Task: estimate the vdW-DF2 result for ordered BaSn$_{0.5}$Ge$_{0.5}$O$_{3}$ (space group No. 4).
Answer: theoretical min. direct gap 2.334 eV

Task: estimate the DFT-HSE06 result for Na$_{2}$GeMoN$_{4}$ (space group No. 82) (+1.6% [001] uniaxial strain, lateral dimensions fixed).
Answer: theoretical min. direct gap 3.044 eV

Q: What does DFT-HSE06 give for AgMn2InTe4 (space group I-42m) (-1.5% biaxial strain in the (001) plane)?
A: The theoretical min. direct gap is 2.069 eV, the largest local magnetic moment (spin contribution) is 4.597 Bohr magnetons, the strain energy per atom is 1.834 meV atom⁻¹ and the average in-plane stress (tensile positive) is -0.603 GPa.

Q: What does DFT-HSE06 give for SrAg2S2 (space group P-3m1)?
A: The theoretical min. direct gap is 1.932 eV.

Q: What does DFT-HSE06 give for BeZn$_{3}$S$_{4}$ (space group No. 215) (+1.6% [001] uniaxial strain, lateral dimensions fixed)?
A: The theoretical min. direct gap is 3.914 eV.

Q: What does DFT-HSE06 give for Li2Cd2PSb (space group R3m)?
A: The theoretical min. direct gap is 0.377 eV and the harmonic mean of the directional hole effective masses is 0.134 m_0.

Task: estimate the TM result for KAuC2 (space group P4/mmm).
Answer: theoretical min. direct gap 1.904 eV

Q: What does GW (G0W0 from HSE06) give for ordered CdS$_{0.25}$Se$_{0.25}$Te$_{0.5}$ (space group No. 111)?
A: The theoretical min. direct gap is 1.540 eV.